Calculated properties

An O atom (neighbours Ga at 1.90 Å (which has 4 O), Ga at 2.06 Å (5 O), In at 2.17 Å (5 O), In at 2.27 Å (5 O); 3.26 Å from the defect) at an O vacancy (charge +2; the missing O was bonded to 1 In, 1 Ga and 2 Zn; nearest metals Zn at 2.1 Å, Zn at 2.2 Å, Ga at 2.2 Å, In at 2.3 Å and Ga at 2.9 Å) in amorphous InGaZnO4 (cooled at 3 K/ps) (1 eV broadening, energy scale calibrated to ZnO's measured peak) was studied in LAK with a full core hole on r2SCAN geometries (remark: not checked against measurements; a learned potential made the glass), where its cross section at the 1st of 3 maxima in the O K-edge NEXAFS spectrum equals 1.04 Mb, its X-ray absorption cross-section σ at the 2nd of 3 O K-edge peaks equals 0.88 Mb and its peak absorption cross section σ<sub>peak</sub> at the oxygen K edge (3rd peak out of 3) equals 0.42 Mb.